r2SCAN predicts that MgAg2Zn2 [C2/m] has an elastic stiffness C46 of 1.1 GPa.
r2SCAN gives tetragonal MnNi12Si3 [P4/mmm] an electric field gradient (EFG) Vzz at manganese nuclei of 0.58 ×10²¹ V/m², an electric field gradient asymmetry η at the manganese nucleus of 0.00, an abs(CQ) for Mn of 4.62 MHz and a max. NQR freq. (Mn) of 1.38 MHz.
r²SCAN+rVV10 shifted to the HSE06 gap gives monoclinic Rb8Au2O3 [C2/m] a nb(589 nm) of 2.26, a principal refractive index at 589 nm (axis inclined 15° to c) of 2.28 and a n (λ = 589 nm, E at 33° to a) of 2.40.
r2SCAN gives LaMg2In [P4/mmm] an imaginary dielectric function ε2 (interband only) at 0.5 eV of 61, an imaginary dielectric function ε2 (interband only) at 0.75 eV of 36, an imaginary dielectric function ε2 (interband only) at 1 eV of 26, an imaginary dielectric function ε2 (interband only) at 1.25 eV of 21, an imaginary dielectric function ε2 (interband only) at 1.5 eV of 22 and an imaginary dielectric function ε2 (interband only) at 2 eV of 20.
r2SCAN predicts that orthorhombic Ba2SrMg2 [Cmmm] (remark: elastically unstable) has a density ρ of 3.03 g/cm^3.
r2SCAN gives CmZrO4 [R-3m] a V/N of 12.0 A^3/atom.
r2SCAN gives tetragonal MgRu3Si2 [P4/mmm] a ρλ figure of merit along the worst transport axis of 15.2 ×10⁻¹⁶ Ω m².
r²SCAN+rVV10 predicts that orthorhombic Sr6Br7Cl5 [Amm2] has a Sr–Cl nearest-neighbor distance of 2.83 Å and a Sr–Br nearest-neighbor distance of 2.97 Å.
r2SCAN predicts that monoclinic Ti4IrGa [C2/m] has a CIELAB lightness of 81, a color coordinate a* of -2, a CIELAB b* (+ yellow, − blue) of 7 and a chroma C* of 7.
r²SCAN+rVV10 gives rhombohedral CsMo6Te7 [R-3] a Mo 4d contribution to N(EF) in states per eV per Mo atom of 0.39, a Te 5s contribution to N(EF) in states per eV per Te atom of 0.005 and a Te 5p contribution to N(EF) in states per eV per Te atom of 0.27.
r²SCAN+rVV10 predicts that monoclinic Rb2HgTeS [P21/m] has a shear modulus G of 6.5 GPa, a Young's modulus (Y) of 17.1 GPa, a Poisson ratio of 0.32, a density ρ of 4.67 g/cm^3, a modulus of hydrostatic compression of 14.3 GPa and an A^U of 2.2.
r2SCAN gives triclinic YTa3O9 [P1] a bulk modulus K of 166 GPa.